Simulation summary

Sn₂In₃RhSc₃(101̄0) surface (space group P6̄2m, #189), 6.3 Å film
functional: rev-vdW-DF2
density of states N(E) averaged over approximately EF ± 0.2 eV: 0.765 states/eV per atom

Sc4GaN5 (space group Immm)
functional: HSE06
computed smallest direct gap: 1.904 eV

Ti4N2PSb (space group P-6m2), O substituting for P, 1 in 4
functional: v2-sregTM
density of states N(E) averaged over approximately EF ± 0.4 eV: 0.561 states/eV per atom

BiAlCa₂O₆(010) surface (space group P2₁/c, #14), 11.1 Å film
functional: TM
remark: doubtful: it includes the strain energy of another functional's geometry
surface energy per unit area: 1.5 J/m^2

Mo₂Nb(101̄0) surface (space group P3̄m1, #164), 11.6 Å film
functional: PBEsol
surface energy per unit area: 3.2 J/m^2

Fe4B3 (space group C2/c), (001) surface, 3.7 Å film
functional: r2SCAN
net spin moment: 1.3 Bohr magnetons per atom

TlPbRbBr₆(112̄0) surface (space group P312, #149), 7.5 Å film
functional: HSE06
E_vac − E_VBM: 7.4 eV

wolframite-type TaScO₄ (space group P2/c, #13), Zn(Sc), 1 in 4
functional: r2SCAN
length of lattice vector a: 4.786 Å
cell parameter along the b axis: 5.699 Å
lattice constant c: 5.091 Å
average bond length at the dopant site (6 nearest neighbors): 2.101 Å
ΔV_atom/V_atom: -0.631 %